r2SCAN predicts that trigonal Bi₂BaO₆ (space group No. 162) (600 K) has a median free path (heat carriers) of 10 nm, a median speed (heat carriers) of 1.9 km/s and a median lifetime (heat carriers) of 5.7 ps.

r2SCAN and PBEsol+U gives orthorhombic SnMnAg₂S₄ (space group No. 31) a largest shear thickness coupling k2 of 4.1 %, a largest clamped film e31f of 0.39 C/m² and a largest harvesting figure of 1.7 GPa.

r2SCAN predicts that Li3SmSb2 (space group P-3m1) has a mean on site force constant (Li) of 39 N/m, a mean on site force constant (Sm) of 84 N/m and a mean on site force constant (Sb) of 91 N/m.

r2SCAN predicts that orthorhombic Te₂SO₄F₆ (space group No. 19) has a largest longitudinal e of 0.16 C/m², a largest longitudinal d of 10.5 pC/N, a largest shear d of 21.4 pC/N, a size of hydrostatic d of 0.0 pC/N, a largest longitudinal g of 141 mV m/N and a largest thickness coupling k2 of 1.6 %.